near-interface oxygen interstitial in SiO₂/4H-SiC(112̄0), 0.0 Å from interface 1 in a-SiO₂, bonded to 3 Si for q = +2 and to 2 Si for q = -2 by HSE06 (remark: one site in one model; the defect moves or rebonds away from this site; this method missed its lab check) => effective correlation energy U for defect charge q = -1 -1.60 eV